Within Stillinger-Weber (force field), orthorhombic ordered CdS0.25Te0.75 (space group Pmm2) (fixed Hg4STe3 cell) is found to have a bulk modulus of 47 GPa.
Within SevenNet-0 (machine-learned potential), tetragonal bismuth scandium indium nitride (BiSc2InN4) (space group P4/mmm) is found to have a bulk modulus of 176 GPa.